Simulation summary

## Be$_{2}$CdZnTe$_{3}$Se (space group No. 8)
PBEsol results
electron band mass: 0.18 m₀

## Na$_{4}$B$_{2}$O$_{5}$ (space group No. 15)
PBE results
electron band mass: 0.52 m₀

## Bi3SbTe6 (space group Cm), sheet, 1 layer
r²SCAN+D4 results
electron band mass: 0.11 m₀

## LiAgMgC2O6 (space group P1)
PBE results
electron band mass: 0.91 m₀

## PbZnS$_{2}$ (space group No. 160)
r2SCAN results
electron band mass: 0.33 m₀

## WMoTe4 (space group Cm)
GLLB-SC results
remark: doubtful
electron band mass: 0.47 m₀

## ScSnGeSbSe$_{5}$ (space group No. 156)
LDA results
electron band mass: 0.53 m₀

## Mg$_{2}$Zn$_{2}$Te$_{3}$Se (space group No. 160)
PW91 results
electron band mass: 0.12 m₀

## SrCaScVO$_{6}$ (space group No. 82)
PBEsol results
electron band mass: 1.07 m₀

## Hf$_{2}$Ti$_{4}$SiGeO$_{16}$ (space group No. 23)
revTPSS results
remark: doubtful
electron band mass: 0.91 m₀

## ZrSn$_{3}$S$_{8}$ (space group No. 164)
PBE+D3(BJ) results
electron band mass: 0.65 m₀

## SnSi$_{3}$S$_{4}$Se$_{4}$, isolated sheet
r2SCAN results
electron band mass: 0.21 m₀

## TaSbNbAsO10 (space group Amm2)
PBE results
electron band mass: 1.07 m₀

## ε-InSe
r²SCAN+rVV10 results
electron band mass: 0.10 m₀
experiment: InSe (phase not stated): electron mass 0.143 m_e

## Pb$_{6}$Te$_{2}$SeS$_{3}$ (space group No. 12)
PBEsol results
remark: doubtful
electron band mass: 0.12 m₀

## Bi2Sb2SeSTe4 (space group Cm), sheet, 2 layers
PBE+D3(BJ) results
electron band mass: 0.11 m₀